First-principles data

According to r2SCAN+rVV10, against HSE06's band edges, F on O's site in N2O3 (P212121) (remark: relaxed again to a volume 13% smaller than its try's) has a trap depth of the deepest defect level, relative to the nearest band edge of 0.77 eV, a dopant donor level below the CBM of 1.96 eV and a defect acceptor level above the valence band edge of 2.20 eV.
At the r2SCAN+D4 level, GeS8Se7W8 (P3m1) shows a V/N of 19 A^3/atom.
At the r²SCAN level, C5Ti4W (I4/m) shows a bulk modulus B of 292 GPa.
According to the study of a defect (r2SCAN+rVV10, against HSE06's band edges, with one trapped carrier's self-interaction removed), a beryllium dopant on an aluminum site in AlCsTe2 (C2/c) has a dopant formation energy at mid-gap of -0.08 eV.
According to r2SCAN+rVV10, the (12-30) surface of Nb3S4 (P63/m) has a surface energy γ of 1.1 J/m^2.
At the r²SCAN level, Li2Mg30Zn8O39 (P4/mmm) shows a calculated minimum direct energy gap of 2.58 eV.
At the r²SCAN level, CaIr2Si2 (I4/mmm) shows a ρ of 9.59 g/cm³, an energy above the convex hull of competing phases of -115 meV per atom, a crystal binding energy relative to isolated atoms of 6.15 eV/atom and a DOS at the Fermi level of 0.25 per eV per atom.
At the r²SCAN level, LiSbO3 (R-3) shows an ε∞ (r2SCAN) of 3.35.
According to r2SCAN+U, Cu2O3Ti (C2/m) has a calculated minimum direct energy gap of 2.53 eV.
According to r²SCAN, PoPtSb (P2_13) has an E_form of -0.3 eV/atom.
According to RPBE, the (10-2) surface of Pd2ZnSi (P21) (slab: large) has a ΔE_H (RPBE) of 0.01 eV, a ΔE_ads(CO) at the RPBE level of -0.79 eV and a relative adsorption energy Ead(H) − Ead(CO) at the RPBE level of 0.80 eV.
According to r2SCAN+rVV10, an As3Hf3K2P4Pd9(12-30) slab (P-6) has a surface energy γ of 1.2 J/m^2.
According to r2SCAN+rVV10, CsH11Mg5 (P2_1) has a V/N of 12 A^3/atom.
At the r2SCAN+U+rVV10 level, the (211) surface of CaCu3O4 (Pm-3n) shows a surface energy γ of 1.5 J/m^2.
At the r²SCAN level, Au7LuO14Sc6 (P6_3/m) shows a ρ of 8.63 g/cm³, an energy above the convex hull of competing phases of 25 meV per atom and a crystal binding energy relative to isolated atoms of 5.69 eV/atom.
At the HSE06 level, C2F5LaN4Sr3 (Cm) shows a net spin moment of 0.0 Bohr magnetons per atom.
At the r2SCAN, with a whole hole level, B9C3N8 (R-3m) (element: B, hole: whole) shows a B K-edge E0 (first inflection, FCH) of 190.1 eV, an energy of the first absorption maximum at the boron K edge in the full-core-hole (FCH) approximation of 186.6 eV, a cross-section σ at the first boron K-edge NEXAFS peak with a full 1s hole of 0.449 Mb and a B K-edge XANES main peak position with a full core hole of 190.5 eV.
At the r2SCAN+rVV10 level, AgAlP2S6 (P-31c) shows a shear modulus of 20 GPa and a Young's modulus E of 49 GPa.
At the r2SCAN+rVV10 level, O2Ta2W3Zr2 (I4/mmm) shows a net spin moment of 0.0 Bohr magnetons per atom.
At the r²SCAN level, Y2O2S (yttrium oxide sulfide) (Immm) shows a ρ of 4.15 g/cm³, an energy above the convex hull of competing phases of 79 meV per atom and a crystal binding energy relative to isolated atoms of 6.81 eV/atom. In the lab, Y2O2S (P-3m1) shows a density of 4.9 g/cm³ (Tb-activated phosphor).
At the r²SCAN level, O13Ru4Tl4 (R-3m) shows a calculated Eg of 0.0 eV.
At the r²SCAN level, an Au2BaSe4Sn(001) slab (I222) shows a surface energy γ of 0.3 J/m^2.
At the the study of doping limits (r2SCAN, against HSE06's band edges) level, Ag3AuO16Sc4Zn8 (P-3m1) shows a p-type dopability limit above the valence band edge of -0.13 eV and an n-type doping limit below the conduction band minimum of 1.29 eV.
According to PBEsol, a B2Co2U(102) slab (I4/mmm) (nonmagnetic calculation) has an E_vac − EF of 4.2 eV.
According to r²SCAN, NbInSi (P4/nmm) has a net spin moment of 0.0 Bohr magnetons per atom.
At the r2SCAN+rVV10 level, monoclinic niobium(IV) telluride shows a ρ of 7.21 g/cm³, an energy above the convex hull of competing phases of -52 meV per atom, a crystal binding energy relative to isolated atoms of 4.44 eV/atom and a DOS at the Fermi level of 0.38 per eV per atom. When it is measured, the density is 7.62 g/cm³.
According to r²SCAN, the (20-21) surface of ScCuGe (P-62m) has a surface energy γ of 1.5 J/m^2.
According to r²SCAN, Ti3W2N6 (Cmmm) has a V/N of 10 A^3/atom.
At the G0W0 with the Bethe-Salpeter equation (from r2SCAN) level, Rb2Pb2Ti2O7 (P-3m1) (remark: estimated for the indirect exciton, with the direct one at 4.56 eV) shows a calculated optical band gap (G0W0-BSE) of 4.29 eV.
At the r²SCAN level, B4 magnesium monosulfide shows a CB to CB+1 separation ΔE at the CBM k-point of 1.27 eV, a minimum VB1–VB2 splitting over states near the VBM of 0.03 eV, a mh* along the lightest direction of 0.59 m_0, a hole effective mass in the heaviest direction of 3.30 m_0, an energy separation between the VBM and the opposite-spin valence band edge of 0.00 eV and an energy separation to the next band at the valence band maximum of 0.12 eV.
At the PBEsol level, Hf2Ni8PZn (Pmmm) shows an E_form of -0.5 eV/atom.
According to r2SCAN+rVV10, CsPt2Te3 (P-3m1) has a net spin moment of 0.0 Bohr magnetons per atom.